DFT results

We ran PET-MAD-S 1.6+D3(BJ) (machine-learned potential) on an isolated sheet of tin(IV) selenide and found that its energy of formation is -0.36 eV per atom.
We ran PBE on YNiIr (Pma2) (2 + 2 superlattice) (remark: doubtful: it includes the strain energy of another functional's geometry) and found that its energy of formation is -0.62 eV per atom.